Computed values

| Crystal | Symmetry | Method | Remark | net magnetic moment μ [μ_B/atom] |
|---|---|---|---|---|
| tetragonal BiBrO₂Zn | P4mm | optB86b-vdW | - | 0.00 |
| RbCuH2 | Fd-3m | DFT (r2SCAN) | - | 0.00 |
| CaHfS3 | Pnma | DFT (r2SCAN) | - | 0.00 |
| rhombohedral Br₆MnZr | R3 | r2SCAN+U+rVV10 | the magnetic order is undecided | 0.62 |
| cubic CrN₄Ti₃ | Pm3̄m | DFT (PBE) | - | 0.28 |
| Ta5O7 | I-4m2 | DFT (r2SCAN) | - | 0.00 |
| monoclinic MgF₂·4H₂O | C2/m | r2SCAN+D3 | - | 0.00 |
| hexagonal CSn₃V₂Zr₃ | P6₃/mcm | DFT (r2SCAN) | - | 0.00 |
| monoclinic Cr₂O₆V | P2₁ | r2SCAN+U | - | 0.56 |
| Mn3Te4 | Fd-3m | DFT (r2SCAN) | - | 1.86 |
| trigonal GaGdO₆Te | P3̄1c | DFT (PBE) | - | 0.00 |
| SrRh2GeAs | I4mm | DFT (PBEsol) | - | 0.00 |
| CsYCdSe3 | Cmcm | r2SCAN+rVV10 | - | 0.00 |
| rhombohedral I₆InLiRb₂ | R3̄ | r2SCAN+rVV10 | - | 0.00 |
| TiV2Mn2 | P4/nmm | DFT (r2SCAN) | - | 0.00 |
| Hf2V3Cr | R-3m | DFT (PBE) | - | 0.00 |
| hexagonal NaSb₃Zn₄ | P6₃/mmc | DFT (r2SCAN) | - | 0.00 |
| trigonal Bi₄PbTe₇ | P3̄m1 | optB86b-vdW | - | 0.00 |
| tetragonal FLaO | P4₂/mmc | hybrid DFT (HSE06) | - | 0.00 |
| monoclinic Li₃O₄Ta | P2/c | DFT (r2SCAN) | - | 0.00 |
| rhombohedral MnO₄U | R3̄m | r2SCAN+U | - | 0.00 |
| orthorhombic Dy₂KNiO₅ | Pnma | DFT (r2SCAN) | 4f moments left out; the magnetic order is undecided | 0.11 |
| CrTiO3 | R3c | r2SCAN+rVV10 | - | 0.40 |
| hexagonal AsPtTh | P6₃/mmc | DFT (PBE) | - | 0.00 |